First-principles data

[transition-state theory on RPBE//r2SCAN+rVV10] (0001)-oriented α-Al2O3 with a hydroxylated surface, 15.3 bridge-bonded OH per nm², reaction (O)2AlEt* + H2O → (O)2Al(OH)* + C2H6 (co-reactant's ligand exchange; following O-H* + AlEt3 → O-AlEt2* + C2H6 and then O-H* + O-AlEt2* → (O)2AlEt* + C2H6; the grafted Al is bonded to two O and one OH of the surface), slab model with a 1.37 nm² lateral cell (remark: r2SCAN+rVV10 missed its lab check on barriers): log10 k_ads→TS (k in s⁻¹) at 300 °C = 4.1
[transition-state theory on rev-vdW-DF2//r2SCAN+rVV10] Si(100)-(2×1), with one H on each dimer atom, reaction Si-H* + Ta(NMe2)5 → Si-NMe2* + TaH(NMe2)4 (ligand's swap with surface hydrogen), 1.18 nm² cell (remark: not checked against measurements): log10 surface reaction rate constant (s⁻¹, from the adsorbed state, 100 °C) = -4.5, log10 surface reaction rate constant (s⁻¹, from the adsorbed state, 200 °C) = -1.1, log10 surface reaction rate constant (s⁻¹, from the adsorbed state, 300 °C) = 1.1, log10 surface reaction rate constant (s⁻¹, from the adsorbed state, 400 °C) = 2.7
[transition-state theory on HSE06-D3(BJ)//r2SCAN+rVV10] SiO2(101) surface (α-cristobalite) bearing 4.9 OH/nm² as single silanols, reaction O-Cr(C5H5)* + H2O → O-Cr(OH)* + CpH (co-reactant's ligand exchange; following O-H* + CrCp2 → O-Cr(C5H5)* + CpH; the grafted Cr is bonded to one O and one OH of the surface), slab model with a 1.63 nm² lateral cell (remark: r2SCAN+rVV10 missed its lab check on barriers; a lower path may exist; the products lie above the transition state): log10 k_ads→TS (k in s⁻¹) at 300 °C = 3.7, log10 k_ads→TS (k in s⁻¹) at 400 °C = 4.9
[transition-state theory on rev-vdW-DF2//r2SCAN+rVV10] NH2/NH-terminated β-Si3N4(0001) (6.0 and 6.0 nm⁻², respectively), reaction N-H* + N-Ti(NMe2)3* → (N)2Ti(NMe2)2* + HNMe2 (later ligand exchange; following N-H* + Ti(NMe2)4 → N-Ti(NMe2)3* + HNMe2; the grafted Ti is bonded to one NH of the surface), simulation box cross-sectional area: 1.50 nm2 (remark: r2SCAN+rVV10 missed its lab check on barriers; may be largely strain): decimal log of the per-second rate constant for surmounting the reaction barrier at 100 °C = -0.8, decimal log of the per-second rate constant for surmounting the reaction barrier at 200 °C = 2.1, decimal log of the per-second rate constant for surmounting the reaction barrier at 300 °C = 3.9, decimal log of the per-second rate constant for surmounting the reaction barrier at 400 °C = 5.3
[transition-state theory on r2SCAN+rVV10] β-ZrF4(100), ligand transfer F* + In(CH3)3 → CH3* + InF(CH3)2, which hands CH3 to a top Zr atom (originally bonded to 6 F), 1.54 nm² cell (remark: this method missed its lab check on barriers; a lower path may exist; the products lie above the transition state): log10 k_ads→TS (s⁻¹) at 150 °C, adsorbed state as reactant = 9.1, log10 k_ads→TS (s⁻¹) at 250 °C, adsorbed state as reactant = 9.6, log10 k_ads→TS (s⁻¹) at 350 °C, adsorbed state as reactant = 10.0
[transition-state theory on r2SCAN+rVV10] bare wurtzite ZnO(10-10), reaction AlMe2(OiPr) → AlMe(OiPr)* + Me* (dissociative adsorption), 1.34 nm² cell (remark: this method missed its lab check on barriers): log10 k_ads→TS (k in s⁻¹) at 100 °C = 9.1, log10 k_ads→TS (k in s⁻¹) at 200 °C = 9.7, log10 k_ads→TS (k in s⁻¹) at 300 °C = 10.2, log10 k_ads→TS (k in s⁻¹) at 400 °C = 10.5
[transition-state theory on r2SCAN+rVV10] bare Ge(111)-(2×2) surface with adatoms, reaction GeH3C4H9(g) → GeH2C4H9* + H* (dissociative adsorption; GeH2C4H9 goes to the Ge adatom and H to the Ge rest atom) at an adatom and the nearest rest atom (bare Ge and bare Ge), slab model with a 1.66 nm² lateral cell (remark: this method missed its lab check on barriers): log10 k_ads→TS (k in s⁻¹) at 300 °C = 4.5, log10 k_ads→TS (k in s⁻¹) at 400 °C = 5.7, log10 k_ads→TS (k in s⁻¹) at 500 °C = 6.5
[transition-state theory on r2SCAN+rVV10] (110)-oriented Si with an otherwise H-saturated surface, reaction I* + H* → HI(g) (recombinative desorption) at two bonded surface atoms (Si-I and Ge-H), simulation box cross-sectional area: 1.25 nm2 (remark: this method missed its lab check on barriers; the products lie above the transition state; the saddle may be that of another motion): decimal log of the per-second rate constant for surmounting the reaction barrier at 400 °C = -4.8, decimal log of the per-second rate constant for surmounting the reaction barrier at 600 °C = -0.6, decimal log of the per-second rate constant for surmounting the reaction barrier at 800 °C = 2.0, decimal log of the per-second rate constant for surmounting the reaction barrier at 1000 °C = 3.8